crystal; space group; functional; electronic DOS in a window of about ±0.2 eV centered on the Fermi energy [states/eV per atom]; average band velocity magnitude at EF [10⁵ m/s]
AuCu; #187; PBE+D3(BJ); 0.312; 10.90